First-principles data

compound  space group  case  functional  remark  result
monoclinic HfO2  P21/c  F on O's site next to Sr on Hf's site  r2SCAN  the host may rearrange around F_O–Sr_Hf(+1)  metastable E(0/+1) - E_VBM 0.20 eV
monoclinic zirconium oxide  -  complex formed by Ga substituting for Zr and Al substituting for Zr  r2SCAN  -  metastable E(-1/0) - E_VBM 1.16 eV; metastable E(-2/-1) - E_VBM 0.54 eV
α-quartz silicon(IV) oxide  P3₂21  complex formed by Ge substituting for Si and Ge substituting for Si  PBE0  Ge_Si–Ge_Si(-2) has rearranged away from the named sites; some electrons of Ge_Si–Ge_Si(-2) may be the host's own; the host may rearrange around Ge_Si–Ge_Si(-2)  metastable E(-2/-1) - E_VBM 7.39 eV
ordered Hf₀.₅Zr₀.₅O₂  Pc  complex formed by a vacancy on the Hf sublattice and Si substituting for Hf, chemically ordered alloy  HSE06  Si_Hf–v_Hf(-4) may not be converged  metastable E(-4/-3) - E_VBM 1.51 eV; metastable E_CBM - E(-4/-3) 4.07 eV